Simulation summary

Within PBEsol ΔSCF on r2SCAN geometries, the O_i–O_N center in β-silicon nitride (charge -3, on the N site with 3 Si at 1.73 to 1.74 Å, atom: O with 2 Si at 1.73 to 1.76 Å, part of the defect) (remark: such values missed their lab check) is found to have a ΔEB(O 1s) relative to O_N (q = +1) of -6.23 eV.

A random atom in amorphous phase of InGaZnO4 (270 K/ps quench) (defect-free) was studied in LAK ΔSCF on r2SCAN geometries (remark: not checked against measurements; a learned potential made the glass), where its chemical shift of the O 1s binding energy with respect to its average in the defect-free film, averaged over the 8 O atoms bound to 2 In and 1 Ga equals -0.05 eV, its O 1s core-level shift (CLS) averaged over the 3 sites with 2 In, 1 Ga and 1 Zn as bonded neighbours, referenced to the mean O binding energy in the defect-free film equals 0.22 eV, its chemical shift of the O 1s binding energy with respect to its average in the defect-free film, averaged over the 3 O atoms bound to 2 In and 2 Zn equals 0.27 eV, its chemical shift of the O 1s binding energy with respect to its average in the defect-free film, averaged over the 5 O atoms bound to 3 In and 1 Zn equals -0.09 eV, its chemical shift of the O 1s binding energy with respect to its average in the defect-free film, averaged over the 5 O atoms bound to 1 In and 2 Ga equals 0.45 eV and its O 1s core-level shift (CLS) averaged over the 6 sites with 1 In, 1 Ga and 1 Zn as bonded neighbours, referenced to the mean O binding energy in the defect-free film equals -0.04 eV.